Calculated properties

HISS run on BY (No. 63), (100)-oriented surface, film thickness 7.0 Å finished: electronic density of states near the Fermi level (within about 0.2 eV) = 0.412 states/eV per atom
r2SCAN run on La2PtSi2 (No. 12) finished: electronic density of states near the Fermi level (within about 0.2 eV) = 0.481 states/eV per atom
r²SCAN+rVV10 run on Nb4Ti4Zn (No. 139), (100)-oriented surface, film thickness 4.7 Å finished: electronic density of states near the Fermi level (within about 0.2 eV) = 1.242 states/eV per atom
HSE06 run on RhPt3In (Cmcm), (001) surface, 3.9 Å film finished: electronic density of states near the Fermi level (within about 0.2 eV) = 0.718 states/eV per atom
HISS run on Mg4PdZn2 (No. 166), (0001)-oriented surface, film thickness 21.6 Å finished: electronic density of states near the Fermi level (within about 0.2 eV) = 0.285 states/eV per atom
r2SCAN run on CaCd2Cu9, (100)-oriented slab, t ≈ 8 Å, outermost Cd atoms replaced with Ag finished: electronic density of states near the Fermi level (within about 0.2 eV) = 0.378 states/eV per atom
WC run on LaAuZn2Si (Imm2), (010) surface, 12.7 Å film finished: electronic density of states near the Fermi level (within about 0.2 eV) = 0.437 states/eV per atom
MS0 run on HfInSe2 (No. 160) finished: electronic density of states near the Fermi level (within about 0.2 eV) = 0.389 states/eV per atom, average Fermi velocity = 5.291 10⁵ m/s
r²SCAN+D3(BJ)-ATM run on GaMg4Sn5 (No. 123), (110)-oriented surface, film thickness 4.7 Å finished: electronic density of states near the Fermi level (within about 0.2 eV) = 0.381 states/eV per atom
SCAN+rVV10 run on Ag3Ni3Sn2 (No. 166) finished: electronic density of states near the Fermi level (within about 0.2 eV) = 0.406 states/eV per atom
LDA run on GeNi2Si (No. 11), (001)-oriented surface, film thickness 11.3 Å finished: electronic density of states near the Fermi level (within about 0.2 eV) = 0.429 states/eV per atom
optB88-vdW run on Ba3Bi4In2 (No. 12) finished: electronic density of states near the Fermi level (within about 0.2 eV) = 0.188 states/eV per atom